At the GGA-PBEsol level, the (110) surface of NiMg (Pm-3m) (12.8 Å film) shows a mean distance to the nearest neighbour of 2.568 Å, a distance between the film's outermost nuclei of 11.18 Å and a shortest distance between two atoms of 2.492 Å.
According to r²SCAN+rVV10, ScPb2TaO6 (Pmm2) has a calculated widest gap near the Fermi level of 2.925 eV and a calculated gap between filled and empty levels of 2.925 eV.
At the MACE-MPA-0 (machine-learned potential) level, a neutral Te vacancy in In4TeSe2S (R3m) (32-atom cell, from the pure elements) (remark: doubtful: it includes the strain energy of another functional's geometry) shows a defect formation energy of 1.3 eV.
According to WC, the (10-10) surface of NiAs-type PtSb (P63/mmc) (3.7 Å film) has a density of states within about 0.2 eV of the Fermi level of 0.910 states/eV per atom.
According to MACE-MPA-0 (machine-learned potential), the (010) surface of TaNbAsP (Imm2) (6.8 Å film) has a surface energy of 2.1 J/m².
According to GGA-PBEsol, a neutral O vacancy (site 1 of 8) in HfTi3O8 (Cm) (36-atom cell) has a mean outward shift of the defect site's first shell of neighbours of 0.232 Å and a largest shift of a host atom of 0.426 Å.
According to PET-MAD-S 1.6 (machine-learned potential), the (010) surface of CaZnF4 (Cmmm) (10.6 Å film) has a surface energy of 0.6 J/m².
According to MACE-MPA-0 (machine-learned potential), the Ruddlesden-Popper rubidium tetrachlorocadmate(1 0 0) surface (film 7.8 angstroms in thickness) has a surface energy of 0.2 J/m².
According to PBE+D3(BJ), HfSn2S5Se (P3m1) has a lattice constant a of 3.671 Å and a lattice constant c of 17.50 Å.
According to PBEsol0, cubic cadmium sulfide (F$\bar{4}$3m, cubic) has a calculated band gap of 2.5 eV. In the lab, it shows a band gap of 2.42 eV (sphalerite, 298 K).
According to GGA-PBE, berlinite AlPO4 (P3121) (remark: doubtful) has a hole mass (harmonic mean over directions) of 3.970 m_e.
According to GGA-PBEsol, the $\mathrm{Ni_{Pd}}^{×}$ defect in trigonal PdNiP (P31m, trigonal) (pure-element reservoirs, 27-atom supercell) has a defect formation energy of 0.0 eV.
At the GGA-PBEsol level, the neutral point defect Ti_{Co} (site 1 of 3) in C₂Co₆MgTi (P4/mmm, #123) (40 atoms per supercell) shows a density of states within about 0.4 eV of the Fermi level of 0.729 states/eV per atom.
According to LAK, the (100) surface of Ag2GeS3 (Cmc21) (11.7 Å film) has an electron affinity of 4.2 eV.
According to GGA-PBEsol, Sc3Ta3Al2N2 (Amm2) has a lattice constant a of 8.625 Å, a lattice constant b of 3.233 Å, a lattice constant c of 11.02 Å, a density of 8.211 g/cm³, a mean distance to the nearest neighbour of 2.291 Å and a mean distance from Al to its 8 nearest neighbours of 2.800 Å.
According to GGA-PBE, N substituting for O (site 2 of 3) in Al2O3 (R3m) (under -2% of biaxial strain in the (0001) plane, 8.33% N) has a lattice constant a of 2.980 Å.
According to GGA-PBEsol, the rock-salt titanium nitride(1 1 0) surface (film 8.9 angstroms in thickness) has a mean distance to the nearest neighbour of 2.032 Å, a distance between the film's outermost nuclei of 7.375 Å and a shortest distance between two atoms of 1.976 Å.
According to r²SCAN, the $\mathrm{Nb_{Ti}}$ defect (site 7 of 7) in monoclinic HfTi$_7$Si$_8$ (Pm, monoclinic) (site fraction 1/14) has a lattice constant a of 5.029 Å, a lattice constant b of 3.654 Å, a lattice constant c of 13.12 Å, a mean distance from the doped site to its 7 nearest neighbours of 2.648 Å and a change in volume per atom of 0.217 %.
At the LDA level, the $\mathrm{I_{Se}}$ defect in clausthalite (lead selenide) (6.25% I substitution) shows a lattice constant a of 6.068 Å, a mean distance from the doped site to its 6 nearest neighbours of 3.202 Å and a change in volume per atom of 1.872 %.
At the r²SCAN level, the NiAs-type nickel(II) telluride(11$\bar{2}$0) surface (film 7.9 angstroms in thickness) shows a work function of 4.7 eV.
At the PET-OMat-S (machine-learned potential) level, the $\mathrm{Al_{In}}^{×}$ defect in orthorhombic InAlPSb (Pmm2, orthorhombic) (pure-element reservoirs, 32-atom supercell) shows a defect formation energy of -0.4 eV.
At the r²SCAN level, tetragonal HfTiO$_4$ (hafnium titanate) (I4$_1$md, tetragonal) (remark: doubtful: the cell and its end members may not have kept one structure) shows an energy of mixing from TiO2 and HfO2 in the P42/mnm structure of 19.65 meV/atom.
At the HSE level, the hexagonal Hg$_2$SSe(10$\bar{1}$0) surface (P6$_3$mc, hexagonal) (film 7.5 angstroms in thickness) shows a calculated band gap of 1.1 eV.
At the r²SCAN level, the $\mathrm{In_{Zn}}$ defect in monoclinic ZnN$_2$H$_4$Se (P2$_1$, monoclinic) (site fraction 1/4) shows a substitution energy of 1.6 eV.
At the SevenNet-0 (machine-learned potential) level, the $\mathrm{V_{O}}^{×}$ defect (site 6 of 6) in monoclinic Mg$_2$SiGeO$_6$ (Cm, monoclinic) (pure-element reservoirs, 30-atom supercell) shows a defect formation energy of 6.1 eV.
According to PBE+D3, the $\mathrm{V_{P}}^{×}$ defect (site 6 of 6) in trigonal InGaP$_2$ (P3m1, trigonal) (pure-element reservoirs, 36-atom supercell) (remark: doubtful: it includes the strain energy of another functional's geometry) has a defect formation energy of 2.3 eV.
According to non-SCC DFTB (tight binding), a (1 0 0)-oriented surface of stishovite (silica) (P4$_2$/mnm, tetragonal) (film 4.2 angstroms in thickness) has a surface energy of 0.9 J/m². Measurements on SiO2 (phase not stated) find a mean surface energy of 0.307 J/m² (silica).
At the HSE06@PBE level, the wurtzite indium phosphide(11$\bar{2}$0) surface (film 4.2 angstroms in thickness) shows an ionization potential of 6.0 eV. Measurements on InP (F-43m) find an ionisation energy of 5.7 eV (sum of gap and electron affinity).
According to r²SCAN+rVV10, the $\mathrm{As_{Si}}$ defect in tetragonal LaRuSi (P4/nmm, tetragonal) (site fraction 1/8) has a density of states within about 0.4 eV of the Fermi level of 0.632 states/eV per atom.
According to GGA-PBEsol, a (11$\bar{2}$0)-oriented surface of trigonal LaYO$_3$ (lanthanum yttrium oxide) (P3m1, trigonal) (film 3.8 angstroms in thickness) has an ionization potential of 4.4 eV.
According to r²SCAN, B3 aluminum antimonide has a lattice constant a of 6.183 Å, a density of 4.179 g/cm³, a mean distance to the nearest neighbour of 2.677 Å and a mean distance from Sb to its 4 nearest neighbours of 2.677 Å. In experiments on it, a = 6.11 Å (zincblende) and the density is 4.26 g/cm³ (cubic, 298 K).
According to PET-OMAD-S (machine-learned potential), orthorhombic Pt$_2$GeSi (Pmc2$_1$, orthorhombic) has a volume of 16 Å³ per atom.